formula & system & functional & remark & result \\
\hline
a-HfO2 (6.7 OH/nm²) & tetrakis(dimethylamido)hafnium adsorbed on a full inhibitor layer of benzotriazole (bound by benzotriazole + OH* → C6H4N3* + H2O; 4.2 per nm²), 1.19 nm² surface unit cell & rev-vdW-DF2//r²SCAN+rVV10 & not checked against measurements; one patch of a glass that a learned potential made & energy of molecular adsorption, with negative values meaning bound -0.72 eV \\
fluorine-terminated TiN(111) with fluorine on every site that the next nitrogen layer would occupy & reaction F* + MoCl5 → Cl* + MoFCl4, 0.93 nm² surface unit cell & RPBE//r²SCAN+rVV10 & not checked against measurements & ΔE, separated reactants → adsorbed products 0.68 eV; ΔE_r for non-interacting reactants going to non-interacting products 0.08 eV; by-product desorption energy -0.59 eV \\